Simulation summary

r²SCAN predicts that F trapped at a vacancy in Mo (space group Im-3m) (F next to 5 Mo) has a shortest F-Mo interatomic distance of 2.17 Å and a distance from F to the nearest ideal Mo lattice site (vacant) of 1.07 Å.